DFT results

compound & method & calculated direct gap Eg,dir [eV] & observed \\
\hline
brookite TiO2 & HSE06 hybrid DFT & 3.912 & band gap 3.1 eV (brookite) \\